Within DFT-LDA, Ni at the Σ9 (114)[1-10] symmetric tilt grain boundary in fcc Rh (substituting for Rh, 0.82 solute atoms per nm²) (remark: the functionals differ on the solute's moment) is found to have a magnetic moment of the Ni solute of 0.00 μB. Within HSE06 hybrid DFT, Pd on Al's site in Al2SbAs (space group P-4m2) (an ordered alloy) is found to have a highest stable charge of 1 e. Co/Si-terminated CoSi2(110) with adsorbed CH3N(CH3)CH2CH2NCH2 was studied in optB88-vdW//rev-vdW-DF2 (remark: the same calculation in rev-vdW-DF2 missed its lab check on binding energies), where its harmonic free energy of adsorption at 10 Pa (200 °C) equals -1.06 eV, its harmonic free energy of adsorption at 10 Pa (300 °C) equals -0.74 eV and its harmonic free energy of adsorption at 10 Pa (400 °C) equals -0.41 eV. The W(Si) defect in HfSiO4 (space group I41/amd) was studied in r²SCAN with HSE06 band edges (remark: spin-orbit coupling matters here, and is left out; less sure for a partly filled d or f shell; the host's gap may be too narrow), where its transition level above valence band (-1/-3) equals 6.06 eV and its transition level below conduction band (-1/-3) equals 1.19 eV. Within DD-PBE0 on HSE06 geometries, the (Hf(Al)–Vac(N)) defect complex in wurtzite AlN (space group P63mc) (charge +1, spin 1/2, about Cs symmetry, nucleus: Al with 4 N at 1.87 to 1.90 Å, 3.28 Å from the atom with the most spin, mean of 2 alike) is found to have a quadrupole coupling eQVzz/h of ²⁷Al of -2.73 MHz and a net spin on the atom (in its Voronoi cell) of 0.003 electrons. the first transition state in the aqueous acid hydrolysis of the Si-O bond of Si(OSiH3)(OH)2-OSiH3 (a cluster model of SiO2) with H3O⁺ (1 further explicit water, etchant at 1 mol/L, associative path; at this point: Si-O forms and H transfer) was studied in ωB97M-V/SMD//B3LYP-D4, where its Si-O Wiberg bond order (bond to the leaving group) equals 0.50, its intrinsic atomic orbital charge on the central Si equals 1.91 e, its intrinsic atomic orbital charge on the leaving O equals -0.89 e and its Si-O Wiberg bond order (forming bond) equals 0.27. Within PBEsol on r²SCAN+rVV10 geometries, a free-standing wurtzite (P6_3mc) GaN(0001) slab with 7 cation layers (2×2 cell, 3 OH⁻ on the positive face and 3 H⁺ on the negative face, 1 Al substituting Ga per 35 Å² cell, dopants in the outermost cation layer of the positive face) (remark: not checked against measurements) is found to have a solution energy (taking up wurtzite AlN and giving off wurtzite GaN) of -0.503 eV per Al. The reaction NH3(g) → NH2* + H* (dissociative adsorption) at two neighbouring top atoms (bare C and bare C) on otherwise H-passivated C(111) diamond surface (A = 0.88 nm² per surface cell) was studied in transition-state theory on r²SCAN+rVV10 (remark: this method missed its lab check on barriers; a spin crossing wasn't calculated; a structure isn't fully relaxed; its electronic state is in doubt), where its log10 of the rate of crossing the barrier in s⁻¹ (from the gas at 1 Torr, per free site, 700 °C) equals 2.3, its log10 of the rate of crossing the barrier in s⁻¹ (from the gas at 1 Torr, per free site, 900 °C) equals 2.6 and its log10 of the rate of crossing the barrier in s⁻¹ (from the gas at 1 Torr, per free site, 1100 °C) equals 2.9. A Ga atom (bonded to 4 O at 1.82 to 1.89 Å) in amorphous In-Ga oxide (In:Ga = 1:2) (defect-free, quenched sample 4) was studied in r2SCAN meta-GGA (remark: such values missed their lab check; a learned potential made the glass), where its quadrupole coupling C_Q of ⁷¹Ga equals -13.2 MHz and its field-gradient asymmetry η equals 0.48. Within DD-r²SCAN, the Re(Al) defect in sapphire (Al2O3) (μ_tot(q = +1) = 3 μB, μ_tot(q = 0) = 2 μB) (remark: such values missed their lab check) is found to have a relaxation energy (charge +1, from the geometry of charge 0) of 1.15 eV, a Huang Rhys factor (charge +1, from the geometry of charge 0) of 13, an effective phonon energy (charge +1, along the +1/0 configuration coordinate) of 81 meV, a relaxation energy (charge 0, from the geometry of charge +1) of 1.13 eV, a Huang Rhys factor (charge 0, from the geometry of charge +1) of 13 and an effective phonon energy (charge 0, along the +1/0 configuration coordinate) of 79 meV. Within rev-vdW-DF2, cleavage of C2H2* into CHC* + H* on a D0₂₃ ZrAl3(110) slab terminated by Al is found to have a C-H distance in the transition state (breaking bond) of 1.92 Å, a magnitude of the transition state's imaginary frequency (rigid slab) of 767 cm-1, a net Bader charge on the adsorbate in the transition state of -2.62 e and a zero-point correction to the forward barrier of -0.20 eV. Within LAK on r²SCAN geometries, a Ga atom (bonded to 4 O; 3.76 Å from the defect) at interstitial H (charge +1; as a hydroxyl; nearest metals Ga at 2.4 Å, Ga at 2.5 Å, Ga at 2.5 Å, Zn at 3.0 Å and Ga at 3.1 Å) in amorphous oxide of Ga and Zn in the atomic ratio 5:1 (remark: such values missed their lab check; a learned potential made the glass; the sign means little, as η is near 1) is found to have a quadrupole coupling C_Q of ⁷¹Ga of -30.1 MHz. Within r2SCAN meta-GGA, NiAl (space group Pm-3m) (under a constant hydrostatic pressure of 4 GPa, in shear on (110) along [001], other stresses relaxed, stress and strain counted from the hydrostatic state) (remark: not checked against measurements; approximate; only a few wavevectors were tested) is found to have a true stress at the first instability (by a soft phonon) of 19.3 GPa and an engineering shear strain at the first instability of 19.0 %. the transition state of boron in-diffusion at the Si–Ti-terminated Ti5Si3(0001) surface (B coverage 2.1 atoms/nm², between the most stable subsurface sites at depths of up to 2.15 Å and 2.15–4.3 Å) was studied in rev-vdW-DF2, where its height of B above the clean surface's top atoms equals -2.61 Å, its distance from B to the nearest Ti equals 2.08 Å and its Bader charge of B equals -1.23 e. the ligand redistribution W(CH3)Cl4(g) + Al(CH3)3(g) → W(CH3)2Cl3(g) + Al(CH3)2Cl(g) was studied in PBE0-D3(BJ)//ωB97X-D3(BJ) (remark: not checked against measurements; strong spin-orbit coupling is left out), where its reaction enthalpy at 298 K equals -68.5 kJ/mol. Within r²SCAN+rVV10, the ligand transfer F* + MoO2Cl2 → Cl* + MoO2FCl, which hands Cl to a top Zn atom (originally bonded to 4 F and 1 O) on surface-fluorinated wurtzite ZnO(10-10), θ(F) = 11.9 nm⁻² (surface area of 1.34 nm² per cell) (remark: not checked against measurements; the surface is metastable, as it has a lower form) is found to have an energy of the most strongly bound state found (relative to the separated reactants) of -1.62 eV. Within LAK on r²SCAN geometries, an O atom (bonded to 2 In and 2 Zn; 3.44 Å from the defect) at an O vacancy holding one H (charge -1; as H on metal; the missing O was bonded to 1 In and 2 Zn; nearest metals Zn at 1.6 Å, Zn at 1.8 Å, In at 1.8 Å, Zn at 2.8 Å and In at 2.9 Å) in a-In–Ga–Zn–O with cation ratio In:Ga:Zn = 1:1:4 (remark: such values missed their lab check; a learned potential made the glass; metals trap two of the electrons, and in HSE06 such forms are almost never as stable as charge +1) is found to have a quadrupole coupling C_Q of ¹⁷O of -3.15 MHz. Within binary-encounter-Bethe (BEB) theory on G0W0 levels//ωB97X-D3(BJ), gaseous SiHCl2Br (name: bromodichlorosilane) (remark: not checked against measurements) is found to have an electron-impact ionization rate coefficient (Maxwellian electrons, kT = 2 eV) of 2.4e-16 m³/s, an electron-impact ionization rate coefficient (Maxwellian electrons, kT = 3 eV) of 2.5e-15 m³/s, an electron-impact ionization rate coefficient (Maxwellian electrons, kT = 5 eV) of 1.8e-14 m³/s and an electron-impact ionization rate coefficient (Maxwellian electrons, kT = 10 eV) of 9.9e-14 m³/s. Within rev-vdW-DF2, the band of the bend of OH bonded to Si (mixed with the motion of the slab's own bonds; the 3rd highest in wavenumber of 3 such; one mode per cell) at the reacting site before the step O-H* + Hf(NEtMe)4 → O-Hf(NEtMe)3* + HNEtMe on a-SiO2 terminated by OH at an areal density of 4.1 nm⁻² (in-plane cell area of 1.5 nm²) (remark: such values missed their lab check in r2SCAN+rVV10; one small patch, and a learned potential made the glass; less sure, as it couples to atoms that were held) is found to have a harmonic wavenumber of 818 cm-1. a vacancy on an O site with H incorporated, near the interface of Al2O3 on In0.5Ga0.5As(001) with As termination (in amorphous Al2O3, 2.8 Å from interface 1, where the upper (001) face of In0.5Ga0.5As, terminated by As, meets Al2O3) was studied in TASK (remark: one site in one model; includes a wider rearrangement of the stack; the same calculation in HSE06 missed its lab check), where its transition level above valence band of In0.5Ga0.5As (+1/-1) equals 0.65 eV. A Ga atom (bonded to 4 O; 3.67 Å from the defect) at an O vacancy holding one H (charge +1; as H on metal; the missing O was bonded to 1 Ga and 3 Zn; nearest metals Zn at 1.9 Å, Zn at 1.9 Å, Ga at 2.4 Å, Zn at 3.0 Å and Ga at 3.4 Å) in a-In–Ga–Zn–O with cation ratio In:Ga:Zn = 1:3:2 was studied in LAK on r²SCAN geometries (remark: such values missed their lab check; a learned potential made the glass), where its quadrupole coupling C_Q of ⁷¹Ga equals -20.7 MHz. Within r²SCAN+rVV10, the band of the rock of SiH2 bonded to C and Si (mixed with the motion of the slab's own bonds; one mode per cell) at the reacting site after the step SiH3CH3(g) → SiH2CH3* + H* (at the two atoms of one dimer (bare Si and bare Si)) on clean Si0.25Ge0.75(001)-2×1 (2.5 nm² cell) (remark: the product may have lower forms) is found to have a share of the named motion in the band of 54 %. Within r2SCAN meta-GGA, the (C(O)–W(Hf)) defect complex in monoclinic HfO2 (lowest-energy configuration for each charge state) (remark: not checked against measurements) is found to have a lowest principal value of the elastic dipole (positive if it expands the crystal) (charge 0) of -2.6 eV, a middle principal value of the elastic dipole (positive if it expands the crystal) (charge 0) of -1.9 eV and a highest principal value of the elastic dipole (positive if it expands the crystal) (charge 0) of 2.8 eV. A gain peak (mostly the O-C stretch of CH3 bonded to O) in the infrared difference spectrum (after less before, reacting groups only, field normal to the surface, 20 cm-1 line width) of the step Si-H* + Hf(MeCp)2Me(OMe) → Si-Hf(MeCp)2(OMe)* + CH4 on Si(100)-(2×1):H with one H bonded to each Si of every dimer (in-plane cell area of 1.2 nm²) was studied in r²SCAN+rVV10 (remark: not checked against measurements; the product may have lower forms), where its infrared intensity gained (per cell, as that of one line of the same height) equals 8.2 km/mol.